Simulation summary

## gaseous Fe(CO)2(NO), name: dicarbonyl(nitrosyl)iron
r2SCAN-D4//ωB97X-D3(BJ) results
remark: not checked against measurements; a ground state's spin is unsure
adiabatic electron affinity: 2.02 eV